Task: estimate the transition-state theory on ωB97M-V//r2SCAN+rVV10 result for the reaction O-[C3H9Si]* + Ni(dmap)2 → O-Ni(dmap)* + [C3H9Si]dmap (Ni(dmap)2 = bis(1-dimethylamino-2-propoxo)nickel) at a full inhibitor layer of (dimethylamino)trimethylsilane (bound by SiMe3(NMe2) + H* → SiC3H9* + C2H7N; 2.8 per nm²) on a-SiO2 with a surface OH coverage of 4.1 per nm² (10 Pa gas pressure, 1.45 nm² cell) (remark: not checked against measurements; a higher saddle may lie on the way; one patch of a glass that a learned potential made; the slab has a lower form; with estimated vibrations).
Answer: common logarithm of the rate coefficient for the reverse process (per second) at 250 °C 6.8 and log10 γ (γ = reaction probability per collision) at 250 °C -24.9

Q: What does r2SCAN+rVV10 give for RuO4 adsorbed on a full inhibitor layer of diethyl sulfide (bound by Et2S → C2H5S* + C2H5*; 2.2 per nm²) on clean (100) surface of TiN (1.78 nm² supercell) (remark: its electronic state is in doubt)?
A: The shortest distance from the molecule's O to the surface's Ti is 1.75 Å, the vertical distance of the precursor's Ru above the undisturbed layer's highest heavy atom is -1.6 Å and the Q_Bader(adsorbate) is -1.93 e.

Q: What does transition-state theory on rev-vdW-DF2//r2SCAN+rVV10 give for the reaction O-H* + ZrCl4 → O-ZrCl3* + HCl at a full inhibitor layer of aniline (bound by aniline + OH* → C6H6N* + H2O; 4.2 per nm²) on a-HfO2 with a surface OH coverage of 6.7 per nm² (10 Pa gas pressure, 1.19 nm² cell) (remark: not checked against measurements; one patch of a glass that a learned potential made; with estimated vibrations)?
A: The Arrhenius activation energy of the reaction from the adsorbed state at 250 °C is 1.33 eV, the log10(k/s⁻¹) from the adsorbed state at 250 °C is 0.2, the common logarithm of the rate coefficient for the reverse process (per second) at 250 °C is 1.4 and the log10 γ (γ = reaction probability per collision) at 250 °C is -13.8.

Q: What does transition-state theory on optB88-vdW//r2SCAN+rVV10 give for the reaction C5H15N2Si* → CH3* + C4H12N2Si* at a full inhibitor layer of tris(dimethylamino)(methyl)silane (bound by SiMe(NMe2)3 → SiC5H15N2* + C2H6N*; 1.3 per nm²) on clean (110) facet of W (1.48 nm² supercell) (remark: r2SCAN+rVV10 missed its lab check on layers' densities and losses; a higher saddle may lie on the way; the products may lie far above their lowest places; with estimated vibrations)?
A: The common logarithm of the rate coefficient for the reverse process (per second) at 250 °C is 12.1.

Task: estimate the transition-state theory on optB88-vdW//r2SCAN+rVV10 result for the reaction TiI4 → TiI3* + I* at a full inhibitor layer of butanethiol (bound by BuSH → C4H9S* + ½ H2; 6.1 per nm²) on bare Cu(111) (1.48 nm² cell, gas at 10 Pa) (remark: not checked against measurements; a surface atom is drawn up, over an unknown barrier; from a constrained structure, not a true saddle; its electronic state is in doubt; the final products' energy is unknown; with estimated vibrations).
Answer: lg(r_net / s⁻¹) per site, competing pathways excluded, T = 250 °C -21.0, lg(r_net / s⁻¹) per site, competing pathways excluded, T = 400 °C -16.4 and lg(r_net / s⁻¹) per site, competing pathways excluded, T = 550 °C -13.5

Q: What does r2SCAN+rVV10 give for the reaction [C4H9O3Si]H* + RuO4 → [C4H9O3Si]RuO3(OH)* at a full inhibitor layer of butyltrihydroxysilane (bound by Si(nBu)(OH)3 → SiC4H11O3* + ½ H2; 5.1 per nm²), less one molecule per cell, on clean (0001) facet of Ru (1.57 nm² supercell) (remark: not checked against measurements; the reference layer relaxed to a lower form; the top may be a constrained point on the way into the layer)?
A: The transition-state level, with the zero of energy at the separated reactants is -2.74 eV.